Calculated properties

When tetragonal Be4AlAsSe4 in No. 82 is calculated with r2SCAN, the K0 is 75 GPa.
When YZr2N3 in P-3m1 is calculated with PBEsol, the K0 is 234 GPa.
We ran r2SCAN on monoclinic Ca3MgTa2N6 in No. 12 and found that its K0 is 172 GPa.
When cubic Rb4Cu3MgF12 in No. 204 is calculated with r2SCAN, the K0 is 67 GPa.